Computed values

Compound; System; Method; Remark; Molecular adsorption energy (negative if bound) [eV]
θ-TaN(0001), with a full layer of NH in the places of the next N; H2 adsorbed, 0.89 nm² supercell; r²SCAN+rVV10; not checked against measurements; -0.06
amorphous Si₃N₄, surface groups: 4.3 NH₂/nm² + 4.3 NH/nm²; "(1,3-cyclohexadiene)(p-cymene)ruthenium adsorbed on a full inhibitor layer of acetic acid (bound by AcOH + NH2* → C2H3O2* + NH3; 4.3 per nm²), 1.16 nm² supercell"; r²SCAN+rVV10; "not checked against measurements; one patch of a glass that a learned potential made; the slab has a lower form"; -0.95
hydroxylated (-111) surface of monoclinic ZrO₂, with 4.5 bridging OH groups per nm²; "tetrakis(dimethylamido)hafnium adsorbed on a full inhibitor layer of butylphosphonic acid (bound by BuPO3H2 + OH* → PC4H10O3* + H2O; 4.5 per nm²), less one molecule per cell,, 1.33 nm² supercell"; r²SCAN+rVV10; "not checked against measurements; the reference layer relaxed to a lower form"; -0.83
bare TiSi₂(001) in the C54 phase; HfI4 adsorbed, 1.57 nm² supercell; optB88-vdW//r²SCAN+rVV10; "not checked against measurements; the slab has a lower form"; -4.53
a-TiO₂ (4.1 OH/nm²); "bis(ethylcyclopentadienyl)ruthenium adsorbed on a full inhibitor layer of (dimethylamino)trimethylsilane (bound by SiMe3(NMe2) + H* → SiC3H9* + C2H7N; 3.4 per nm²), 1.46 nm² supercell"; r²SCAN+rVV10; "not checked against measurements; one patch of a glass that a learned potential made"; -0.74
a-HfO₂ (6.7 OH/nm²); trichloro(cyclopentadienyl)hafnium adsorbed, 1.19 nm² supercell; r²SCAN+rVV10; "not checked against measurements; one patch of a glass that a learned potential made"; -2.40
Si(110) at 1 ML H coverage (one H on every top-layer Si); BCl3 adsorbed, 1.25 nm² supercell; HSE06-D3(BJ)//r²SCAN+rVV10; not checked against measurements; -0.36
a-SiO₂ (4.1 OH/nm²); bis(diethylamino)silane adsorbed, 1.45 nm² supercell; HSE06-D3(BJ)//r²SCAN+rVV10; "not checked against measurements; one patch of a glass that a learned potential made; the reference surface relaxed to a lower form; the slab has a lower form"; -1.25